OH-terminated amorphous SiO$_{2}$ (4.1 OH nm⁻²), reaction O-H* + RuCpEt(CO)2 → O-RuEt(CO)2* + CpH (RuCpEt(CO)2 = dicarbonyl(cyclopentadienyl)(ethyl)ruthenium) at a full inhibitor layer of (dimethylamino)trimethylsilane (bound by SiMe3(NMe2) + H* → SiC3H9* + C2H7N; 2.8 per nm²), 1.45 nm² surface unit cell, gas-phase pressure of 10 Pa
functional: transition-state theory on HSE06-D3(BJ)//r2SCAN+rVV10
remark: not checked against measurements; a higher saddle may lie on the way; an unconfirmed saddle; one patch of a glass that a learned potential made; the slab has a lower form; with estimated vibrations
Arrhenius activation energy of the reaction from the adsorbed state (250 °C): 3.30 eV
log10 of the rate constant of the reaction from the adsorbed state in s⁻¹ (250 °C): -19.8
log10 of the reverse rate constant in s⁻¹ (250 °C): 8.5
log10 of the reaction probability per collision (250 °C): -32.9

a-Si$_{3}$N$_{4}$ slab terminated by NH$_{2}$ (4.3 nm⁻²) and NH (4.3 nm⁻²), reaction N-H* + Ru(dmpd)2 → N-Ru(dmpd)* + Hdmpd (Ru(dmpd)2 = bis(2,4-dimethylpentadienyl)ruthenium) at a full inhibitor layer of acetic acid (bound by AcOH + NH2* → C2H3O2* + NH3; 4.3 per nm²), less one molecule per cell,, 1.16 nm² surface unit cell, gas-phase pressure of 10 Pa
functional: transition-state theory on HSE06-D3(BJ)//r2SCAN+rVV10
remark: not checked against measurements; a spectator ligand has slipped on or left its metal; its edge-sharing tetrahedra may be unusually reactive; one patch of a glass that a learned potential made; the slab has a lower form; with estimated vibrations
Arrhenius activation energy of the reaction from the adsorbed state (250 °C): 3.19 eV
log10 of the rate constant of the reaction from the adsorbed state in s⁻¹ (250 °C): -17.9
log10 of the reverse rate constant in s⁻¹ (250 °C): 2.9
log10 of the reaction probability per collision (250 °C): -29.5